First-principles data

According to r2SCAN+rVV10, the band of the O-H stretch of OH bonded to two Zr (the higher in wavenumber of 2 such; one mode per cell) at the reacting site after the step O-H* + HfCl4 → O-HfCl3* + HCl on hydroxylated (-111)-oriented monoclinic ZrO$_2$ surface with 4.5 × 10¹⁴ bridging OH/cm² (1.3 nm² supercell) (remark: the product may have lower forms) has a mean length of the bonds involved in the stretch of 0.964 Å and a Cartesian IFC between the bonded atoms in the bond direction of 48.4 eV/Å².
At the r2SCAN+rVV10 level, the band of the Si-H stretch of SiH bonded to Ge (one mode per cell) at the reacting site after the step SiH3* → SiH* + H2(g) (at two bonded surface atoms (Ge-SiH3 and Ge-H)) on otherwise H-covered Si(110) (1.3 nm² cell) (remark: the product may have lower forms) shows a mean length of the bonds involved in the stretch of 1.523 Å and a Cartesian IFC between the bonded atoms in the bond direction of 14.2 eV/Å².
At the rev-vdW-DF2 level, the band of the O-H stretch of hydrogen-bonded OH bonded to Si (one mode per cell) at the reacting site before the step O-H* + O-HfCl3* → (O)2HfCl2* + HCl (earlier: HfCl4 binds at O-H and loses Cl as HCl) on a-SiO$_2$ (4.1 OH/nm²) (1.5 nm² supercell) (remark: one small patch, and a learned potential made the glass) shows a mean length of the bonds involved in the stretch of 0.988 Å.
According to PBEsol, the band of the antisymmetric N-H stretch of weakly hydrogen-bonded NH2 bonded to Si (4 modes per cell) at the reacting site before the step N-H* + SiMe3(NMe2) → N-SiMe2(NMe2)* + CH4 on β-Si$_3$N$_4$(0001) (NH$_2$: 6.0 nm⁻², NH: 6.0 nm⁻²) (1.5 nm² supercell) has a mean length of the bonds involved in the stretch of 1.023 Å.